Calculated properties

| compound | space group | case | theory | remark | result |
|---|---|---|---|---|---|
| the gas-phase dissociative ionization e⁻ + B(vinyl)3 → B(vinyl)2 + C2H3⁺ + 2 e⁻ | - | - | ωB97M-V//ωB97X-D3(BJ) | not checked against measurements | thermochemical onset at 0 K 13.05 eV |
| intermediate in the aqueous cleavage of the Si-O bond of Si(OH)2-O in the ring Si(OH)2O(Si(OH)2O)3 (a cluster model of SiO2) by H3PO4 | - | 3 further explicit waters, etchant at 1 mol/L, associative path; at this point: adduct | ωB97M-V/SMD//B3LYP-D4 | - | Si-O Wiberg bond order (bond to the leaving group) 0.63; charge of the central Si in Knizia's intrinsic atomic orbital scheme 1.87 e; IAO charge q(O) of the leaving atom -1.02 e |
| capacitor stack at 0 V (film: wurtzite Al0.67Sc0.33N (0001), both electrodes: B-terminated ZrB2 (0001)) | - | 8-cation-plane alloy film, zigzag-chain minority-cation order, AlB2-type ZrB2 strained to match, abrupt contacts, single-domain state | self-consistent HSE06 on r2SCAN+rVV10 geometries | the same calculation in HSE06 missed its lab check; a hybrid is unreliable in the metal | n-type SBH (polarization away from the interface) 1.64 eV; electron injection barrier at the electrode to which the polarization points 2.76 eV; hole Schottky barrier height with polarization pointing away from the interface 2.79 eV; hole SBH at the interface on the head side of the polarization vector 1.66 eV |
| isolated Ru adatom on a pseudomorphic Nb monolayer on W(110) | - | - | transition-state theory on PBEsol with r2SCAN+rVV10's prefactor | not checked against measurements; the added element's arrangement is assumed | k_hop per path along the easiest direction (T = 25 °C) 33 s⁻¹; k_hop per path along the easiest direction (T = 100 °C) 4800 s⁻¹; k_hop per path along the easiest direction (T = 250 °C) 1.4e+06 s⁻¹; k_hop per path along the easiest direction (T = 400 °C) 3.2e+07 s⁻¹ |
| Si | - | Te at a substitutional site (Te_Si), charge +1, spin 1/2, about Td symmetry, nucleus: Si with 4 Si at 2.35 to 2.36 Å, 5.76 Å from the atom with the most spin, mean of 12 alike | r2SCAN on HSE06 geometries | probably depends on the cell's size; sensitive to the k-mesh; the isotropic part lacks core polarization | ²⁹Si a_iso -16.1 MHz; silicon-29 dipolar hyperfine coupling constant (A∥ − A_iso)/2 -0.29 MHz |
| Cu | - | W at a substitutional site (W_Cu) | DFT (PBEsol) | this method missed its lab check | change in defect formation energy at -1.5% volumetric strain under hydrostatic deformation 94 meV; change in defect formation energy at +1.5% volumetric strain under hydrostatic deformation -86 meV; formation energy relative to the unstrained crystal at -2% biaxial strain in the (111) plane 152 meV; formation energy relative to the unstrained crystal at +2% biaxial strain in the (111) plane -151 meV; change in defect formation energy at -1% strain under uniaxial stress along [100] 6 meV; change in defect formation energy at +1% strain under uniaxial stress along [100] -14 meV |
| O vacancy near the interface of monoclinic HfO2(001) on amorphous SiO2 | - | a-SiO2 side, 3.4 Å from interface 1, site with 2 Si nearest neighbors | HSE06 hybrid DFT | one site in one model; one charge is only metastable; this method missed its lab check; includes rebonding | vertical trap level, charge -2 to -1, above the monoclinic HfO2 valence band edge 3.72 eV; reorganization energy in the final charge state, q = -2 → -1 2.03 eV; ΔQ (-1/-2) 16.3 amu^½ Å |
| methylated amorphous SiO2 (a model of SiOCH), with 2.8 Si-CH3 and 1.4 OH per nm² | - | reaction Ru(tmm)(CO)3 → Ru(tmm)(CO)2* + CO (Ru(tmm)(CO)3 = tricarbonyl(trimethylenemethane)ruthenium) at a full inhibitor layer of pivalic acid (bound by tBuCOOH + OH* → C5H9O2* + H2O; 0.7 per nm²), 1.45 nm² cell | ωB97M-V//r2SCAN+rVV10 | not checked against measurements; one patch of a glass that a learned potential made; the slab may have a lower form | energy of the separated products relative to the separated reactants 0.92 eV |
| Si dangling bond (back-bonded to two Ge and one Si) near the HfO2/SiO2/Si0.75Ge0.25(001) interface with Si0.75Ge0.25 strained to Si | - | 0.6 Å into the Si0.75Ge0.25 from interface 4, the lower (001) face of Si0.75Ge0.25 against SiO2, total charge 0, reaction: Si• + HCl → Si-Cl + H | LC-ωPBE | one path at one site in one model; a route with other bond changes is lower; the released atom ends up bonded, not free; not checked against measurements | activation energy of the forward reaction 0.99 eV; activation energy for the reverse reaction, E_a,r 1.23 eV |
| the reaction SiCl3N(CH3)2* → SiCl2N(CH3)2* + Cl* on Co/Si-terminated CoSi(100) | - | - | RPBE//rev-vdW-DF2 | an adsorbed state has a lower form, perhaps behind a barrier; DFT didn't follow the whole path; the reactant is unbound in this method, so this means little | E_TS − E_IS, with the adsorbed reactant as initial state 0.51 eV |
| gas-phase reaction AlH2(hfac) → Al(hfac) + H2 | - | hfac: hexafluoroacetylacetonate | CCSD(T)//PBE0-D3(BJ) | not checked against measurements | ΔH_298K of reaction 132.0 kJ mol⁻¹ |
| AlN | - | Al vacancy (V_Al), total magnetization (μB): 1 for q = -2, 0 for q = -3, metastable minimum for q = -2 | r2SCAN meta-GGA | such barriers missed their lab check, and real ones can be far lower | classical thermal barrier for electron capture from the 1D configuration-coordinate model, starting charge state -2 1.10 eV; activation barrier for capture of an electron at charge -2, Marcus model 1.80 eV |
| Si adatom on IrSi(011) (MnP prototype, Si-terminated) | - | non-reconstructed surface, lowest-γ termination | r2SCAN + transition-state theory with r2SCAN vibrations | this method missed its lab check on pure metals' adatoms; the perfect crystal would probably distort at 0 K; the crystal distorts easily, so it may depend on the cell | log10[D_d (cm²/s)] along [100] at T = 300 °C -15.0 |
| gas-phase dissociation Au(CNMe)⁺ → Au + CNMe⁺ | - | CNMe: methyl isocyanide | ωB97M-V//ωB97X-D3(BJ) | not checked against measurements | ΔE of dissociation at 0 K 6.10 eV |
| the gas-phase ion-pair formation e⁻ + FNO2 → FNO⁺ (as loosely held pieces) + O⁻ + e⁻ | - | - | PBE0-D3(BJ)//ωB97X-D3(BJ) | not checked against measurements | thermochemical onset at 0 K 13.80 eV |
| a-TiO2 (4.1 OH/nm²) | - | reaction O-H* + Ru(EtCp)2 → O-Ru(EtCp)* + EtCpH (Ru(EtCp)2 = bis(ethylcyclopentadienyl)ruthenium) at a full inhibitor layer of 3-hexyne (bound by hexyne + H* → C6H11*; 2.7 per nm²), 1.46 nm² surface unit cell, gas-phase pressure of 10 Pa | transition-state theory on HSE06-D3(BJ)//r2SCAN+rVV10 | not checked against measurements; an unconfirmed saddle; one patch of a glass that a learned potential made; with estimated vibrations | log10 k_fwd (k_fwd in s⁻¹, adsorbed reactant) at 250 °C -21.8 |
| hexagonal BN | - | interstitial Zn (Zn_i) | G0W0 from r2SCAN + r2SCAN+rVV10 relaxation energies | a lower state may be missing; an unsure finite-size correction; the host's gap may be too narrow; not converged with the cell's size; not checked against measurements | (2+/+) defect level above the top of the valence band 2.56 eV |
| aqueous cleavage of the Si-N bond of Si(NH2)2(OH)-NHSiH3 (a cluster model of silicon nitride) by NH2OH (by its O) | - | associative pathway, 3 additional explicit waters, etchant concentration 1 mol/L | ωB97M-V/SMD//B3LYP-D4 | this method missed its lab check; the change with temperature is unreliable; probably overstates the barrier, as another protonated group would leave first; ωB97M-V's Si-N barriers are far below those from measured etch rates | Gibbs energy of activation at 80 °C taken as the largest increase from the reactants or any preceding minimum 70.7 kJ mol⁻¹; per-bond log10 TST rate (rate in s⁻¹) for 1 M etchant at T = 80 °C 2.4 |
| 4H-SiC | P6_3mc | C–H complex (C_i–H_i), 4H polytype, charge 0, spin 1/2, about Cs symmetry, nucleus: C with 4 Si at 1.88 to 1.91 Å, 3.01 Å from the atom with the most spin, mean of 2 alike | PBEsol on HSE06 geometries | - | ¹³C Fermi contact term a 20.1 MHz; dipolar part of the ¹³C hyperfine interaction, (A∥ − A_iso)/2 1.73 MHz; net spin within the atom's Voronoi cell 0.018 electrons |
| adsorbed layer of N(CH3)2 on Si-terminated C54-TiSi2(111) | - | 1.36 nm² surface supercell | rev-vdW-DF2 | not checked against measurements | average formation energy ΔE_form per adsorbed species at 0.7 adsorbates/nm², with gaseous CH4, NH3 and H2 as references 0.96 eV; average formation energy ΔE_form per adsorbed species at 2.2 adsorbates/nm², with gaseous CH4, NH3 and H2 as references 0.93 eV; average formation energy ΔE_form per adsorbed species at 2.9 adsorbates/nm², with gaseous CH4, NH3 and H2 as references 1.00 eV; average formation energy ΔE_form per adsorbed species at 3.7 adsorbates/nm², with gaseous CH4, NH3 and H2 as references 1.08 eV; average formation energy ΔE_form per adsorbed species at 5.1 adsorbates/nm², with gaseous CH4, NH3 and H2 as references 1.32 eV |
| low-density amorphous InGaZnO4 (4.75 g/cm³) | - | O atom (of a hydroxyl; neighbours Zn at 2.00 Å (which has 4 O), Zn at 2.01 Å (4 O), Zn at 2.06 Å (4 O); H at 0.998 Å; 1.0 Å from the defect) at interstitial H (charge -1; as a hydroxyl; nearest metals Zn at 2.4 Å, Zn at 2.4 Å, Zn at 2.5 Å, Zn at 2.5 Å and Ga at 2.6 Å) | LAK ΔSCF on r2SCAN geometries | a learned potential made the glass; it may ionize in a larger cell; metals trap two of the electrons, and in HSE06 such forms are almost never as stable as charge +1; without the cell's charged background, about 0.2 eV higher per unit of positive charge | O 1s core-level shift (CLS) from the mean O binding energy in the pristine film 1.09 eV |
| dissociative electron capture by gaseous MoHCl4 to give MoCl4 + H⁻ | - | - | ωB97M-V//ωB97X-D3(BJ) | not checked against measurements | thermochemical onset at 0 K 0.47 eV |
| a-GaZnO (Ga:Zn = 1:2) | - | Zn atom (neighbours O at 1.91, 1.99, 1.99 and 2.03 Å; nearest metal Zn at 2.78 Å; 2.46 Å from the defect) at interstitial H (charge +1; as a hydroxyl; nearest metals Zn at 2.5 Å, Zn at 2.5 Å, Zn at 2.5 Å, Zn at 2.9 Å and Ga at 2.9 Å) | r2SCAN meta-GGA | such values missed their lab check; a learned potential made the glass | electric quadrupole interaction constant C_Q(⁶⁷Zn) -19.7 MHz; EFG asymmetry parameter η 0.48 |
| fcc Ir Σ11[1-10](441)/(-2-25) ATGB | - | - | DFT (PBEsol) | not checked against measurements | separation energy 4.95 J/m² |